Calculated properties

Co3NbGe2 (P4/mmm); PBEsol; formation enthalpy -0.2 eV/atom
FeHfH (Pmma); rVV10; formation enthalpy -0.3 eV/atom
PdNiSrSi (P-6m2); HSE06 (remark: doubtful: it includes the strain energy of another functional's geometry); formation enthalpy -0.6 eV/atom
IrTi2Si2 (P4/mbm); r2SCAN; formation enthalpy -1.0 eV/atom
Ag8Hf (I4/mmm); r2SCAN; formation enthalpy 0.1 eV/atom
NbIr2Co (Ama2); rMS-RPBEl; formation enthalpy -0.5 eV/atom
In2Cu2AgNi (P3m1); PET-OMat-S (machine-learned potential); formation enthalpy 0.0 eV/atom
Zn5PbTe6 (P3m1); PBEsol+D3(BJ) (remark: doubtful: it includes the strain energy of another functional's geometry); formation enthalpy -0.2 eV/atom
CdU (P4/mmm); HSE06 (remark: doubtful: it relaxed to a cell whose proportions differ from the given one's by over 8%); formation enthalpy 0.0 eV/atom
PbO2 (I41/amd); HSE06; formation enthalpy -0.7 eV/atom [measured: PbO2 (P42/mnm): formation enthalpy = -66.1 kcal/mol (298 K)]
InRh2Ta2 (I4/mmm); mBEEF (remark: doubtful: it includes the strain energy of another functional's geometry); formation enthalpy -0.5 eV/atom
NbK3O2SeS (Cmc21); HSE06; formation enthalpy -1.8 eV/atom
NiPtBa2Se6 (Fm-3m); SCAN (remark: doubtful: it includes the strain energy of another functional's geometry); formation enthalpy -0.9 eV/atom
Sc3As2Te (P-3m1); LAK; formation enthalpy -1.4 eV/atom
ZrHfN2 (P3m1); PET-OMat-S (machine-learned potential); formation enthalpy -1.8 eV/atom
Mo2HfS8 (C2/m); r2SCAN+rVV10; formation enthalpy -0.7 eV/atom